We ran dielectric-dependent r2SCAN hybrid on r2SCAN geometries on C substituting for As at the Al core of a 30° Shockley partial in cubic Al1 As1 (F-43m, #216) (Burgers vector 1/6⟨112⟩, line along ⟨110⟩, glide plane (111), core structure: glide set, with its core atoms paired along the line, one defect per 16.1 Å of line) (remark: the same calculation in r2SCAN missed its lab check in Si; includes the potential of a charged line, which depends on the cell) and found that its binding energy to the dislocation (positive = attractive) for a mid-gap Fermi level, charge state +1 at the core and -1 in the bulk is 0.67 eV.